Simulation summary

Formula	System	Method	Remark	Result
neon–tin neutral-atom pair in isolation	lowest electronic state obtained, classical binary collision, repulsive part of the potential only, energy in the centre-of-mass frame	scalar-relativistic CCSD(T)	not checked against measurements	momentum-transfer cross section at 100 eV 3.46 Å²; momentum-transfer cross section at 300 eV 2.07 Å²; momentum-transfer cross section at 1000 eV 1.01 Å²; momentum-transfer cross section at 3000 eV 0.473 Å²
copper–indium neutral-atom pair in isolation	lowest electronic state obtained, classical binary collision, repulsive part of the potential only, energy in the centre-of-mass frame	scalar-relativistic MP2	not checked against measurements; less sure, as one determinant describes the pair poorly	momentum-transfer cross section at 100 eV 4.37 Å²; momentum-transfer cross section at 300 eV 2.80 Å²
aluminum–yttrium neutral-atom pair in isolation	lowest electronic state obtained, classical binary collision, repulsive part of the potential only, energy in the centre-of-mass frame	scalar-relativistic ωB97M-V	not checked against measurements	momentum-transfer cross section at 100 eV 3.90 Å²; momentum-transfer cross section at 300 eV 2.17 Å²; momentum-transfer cross section at 1000 eV 1.03 Å²; momentum-transfer cross section at 3000 eV 0.481 Å²
an isolated pair of neutral Ge and Au atoms	lowest electronic state found, classical scattering by the repulsive part of the potential, by centre-of-mass energy	scalar-relativistic ωB97M-V	not checked against measurements	momentum-transfer cross section at 100 eV 4.75 Å²; momentum-transfer cross section at 300 eV 3.12 Å²; momentum-transfer cross section at 1000 eV 1.76 Å²; momentum-transfer cross section at 3000 eV 0.978 Å²